Calculated properties

| compound | case | functional | remark | log10 of the uptake rate on Ru(0001) over that on SiO2 (150 °C) |
|---|---|---|---|---|
| clean Ru(0001) vs. amorphous SiO₂ with 4.1 OH/nm² | initial uptake of tricarbonyl(trimethylenemethane)ruthenium with no inhibitor, precursor gas at 10 Pa | transition-state theory on optB88-vdW//r²SCAN+rVV10 (no better than guessing on published processes) | r2SCAN+rVV10 missed its lab check on sticking probabilities; first steps on ideal surfaces, not a film's selectivity; one patch of a glass that a learned potential made; the reference surface relaxed to a lower form; the slab has a lower form; this approach missed its lab check on selectivity; uptake on Ru(0001) may be too high | 4.6 |